orthorhombic palladium selenide Pd₂Se₃ (Cmcm, No. 63), two-dimensional crystal, 1 layer by HSEsol → ionization potential (IP) 5.57 eV
(112̄0)-oriented trigonal Al₃GaP₃As surface (P3m1, No. 156), 9.7 Å film by TM → ionization potential (IP) 5.63 eV